Computed values

Crystal & Space group & System & Theory & Remark & Result \\
\hline
vanadium dioxide(R) & - & -2.4% strain applied along the [110] axis & r²SCAN & - & near-Fermi-level density of states (DOS, window half-width ≈ 0.2 eV) 0.465 states/eV per atom; spin polarisation in the vicinity of the Fermi level 100 %; largest atomic spin magnetic moment 1.138 Bohr magnetons; strain energy 9.225 meV atom⁻¹; stress along the uniaxial loading direction (positive for tension) -12.40 GPa \\
Mg4HgTe5 & R-3m & at 4 GPa & TASK & - & near-Fermi-level density of states (DOS, window half-width ≈ 0.2 eV) 0.065 states/eV per atom \\
FeCo7 & Fm-3m & - & LAK & - & near-Fermi-level density of states (DOS, window half-width ≈ 0.2 eV) 0.647 states/eV per atom; spin polarisation in the vicinity of the Fermi level -55.92 %; largest atomic spin magnetic moment 3.047 Bohr magnetons \\
Fe4Ni5 & I4/mmm & - & r2SCAN+rVV10 & - & near-Fermi-level density of states (DOS, window half-width ≈ 0.2 eV) 0.864 states/eV per atom; spin polarisation in the vicinity of the Fermi level -68.62 %; largest atomic spin magnetic moment 3.035 Bohr magnetons \\
Y4AuAsSe2 & P2/m & ε = +1.6% along [010], all other strain components zero & r²SCAN & - & near-Fermi-level density of states (DOS, window half-width ≈ 0.2 eV) 0.555 states/eV per atom; strain energy 2.455 meV atom⁻¹; stress along the uniaxial loading direction (positive for tension) 1.993 GPa \\
W2FeB2 & P4/mbm & +1.5% strain applied along the [001] axis & TPSS & - & near-Fermi-level density of states (DOS, window half-width ≈ 0.2 eV) 0.456 states/eV per atom; spin polarisation in the vicinity of the Fermi level -35.76 %; largest atomic spin magnetic moment 1.606 Bohr magnetons; strain energy 2.557 meV atom⁻¹; stress along the uniaxial loading direction (positive for tension) 5.120 GPa \\
Ir4Zn3In3 & P2/m & on the lattice of Ir4In3Pb3 & SCAN & - & near-Fermi-level density of states (DOS, window half-width ≈ 0.2 eV) 0.466 states/eV per atom \\
Ti2Cu3 & P4/nmm & +2.4% biaxial strain in the (001) plane & HSE06 & - & near-Fermi-level density of states (DOS, window half-width ≈ 0.2 eV) 0.300 states/eV per atom; spin polarisation in the vicinity of the Fermi level -3.16 %; largest atomic spin magnetic moment 0.447 Bohr magnetons; strain energy 10.60 meV atom⁻¹; direction-averaged in-plane stress σ_ip (positive for tension) 5.035 GPa \\
ScCo3B2 & P6/mmm & - & WC & - & near-Fermi-level density of states (DOS, window half-width ≈ 0.2 eV) 0.508 states/eV per atom \\
Ti5Ge & P-62m & - & HISS & - & near-Fermi-level density of states (DOS, window half-width ≈ 0.2 eV) 0.640 states/eV per atom \\
Hf4C2GeZn & P-6m2 & - & PBEsol+SOC & - & near-Fermi-level density of states (DOS, window half-width ≈ 0.2 eV) 0.467 states/eV per atom \\
Hf2CS MAX phase & - & - & LDA & - & near-Fermi-level density of states (DOS, window half-width ≈ 0.2 eV) 0.178 states/eV per atom \\
indium bismuthide (InBi) & P4/nmm & -2% strain applied along the [110] axis & r2SCAN+rVV10 & doubtful: the k-mesh, or the interpolation on it, may be too coarse & near-Fermi-level density of states (DOS, window half-width ≈ 0.2 eV) 0.226 states/eV per atom; average Fermi velocity 6.090 10⁵ m/s \\
Ba2CoAuN & P4/mmm & ε_biax = -0.5% in the (001) plane & r²SCAN & - & near-Fermi-level density of states (DOS, window half-width ≈ 0.2 eV) 0.442 states/eV per atom; strain energy 0.625 meV atom⁻¹; direction-averaged in-plane stress σ_ip (positive for tension) -0.699 GPa \\
GaAl3N2As2 & Cm & -1.5% biaxial strain in (010), no Poisson relaxation & AM05 & - & near-Fermi-level density of states (DOS, window half-width ≈ 0.2 eV) 0.029 states/eV per atom \\
Ta3MnIr4 & Cmmm & - & PBEsol & - & near-Fermi-level density of states (DOS, window half-width ≈ 0.2 eV) 0.576 states/eV per atom; spin polarisation in the vicinity of the Fermi level 2.52 %; largest atomic spin magnetic moment 1.462 Bohr magnetons \\
Ti2CuAl & Pmmm & ε_biax = -1.5% in the (001) plane & r²SCAN & - & near-Fermi-level density of states (DOS, window half-width ≈ 0.2 eV) 0.847 states/eV per atom; strain energy 5.434 meV atom⁻¹; direction-averaged in-plane stress σ_ip (positive for tension) -3.377 GPa \\
Ir3CuAl6 & P3m1 & ε_biax = +2% in the (0001) plane & optB88-vdW & - & near-Fermi-level density of states (DOS, window half-width ≈ 0.2 eV) 0.430 states/eV per atom \\
MgRuAl & Amm2 & using the MgRuGa cell parameters & LDA & - & near-Fermi-level density of states (DOS, window half-width ≈ 0.2 eV) 0.372 states/eV per atom \\
cubic BaFeO3 & - & -1.2% strain applied along the [001] axis & r²SCAN & - & near-Fermi-level density of states (DOS, window half-width ≈ 0.2 eV) 0.132 states/eV per atom; spin polarisation in the vicinity of the Fermi level 67.99 %; largest atomic spin magnetic moment 3.449 Bohr magnetons; strain energy 0.922 meV atom⁻¹; stress along the uniaxial loading direction (positive for tension) -2.103 GPa \\
RbLaAs & Imm2 & - & PBEsol & - & near-Fermi-level density of states (DOS, window half-width ≈ 0.2 eV) 0.728 states/eV per atom \\
W2Pt3 & I4/mmm & - & PBEsol & - & near-Fermi-level density of states (DOS, window half-width ≈ 0.2 eV) 0.770 states/eV per atom \\
SrPtCu4 & P-6m2 & - & LDA & - & near-Fermi-level density of states (DOS, window half-width ≈ 0.2 eV) 0.296 states/eV per atom \\
CaAuO2 & Cmmm & on the lattice of SrAuO2 & GAM & - & near-Fermi-level density of states (DOS, window half-width ≈ 0.2 eV) 0.108 states/eV per atom \\